* bcc Mo Σ3 (112)[1-10] symmetric tilt grain boundary containing P solute, one solute per 0.73 nm² of boundary area: r2SCAN (remark: this method missed its lab check) E_seg at the most favorable segregation site, relative to a substitutional site in bulk Mo (negative if bound) -0.47 eV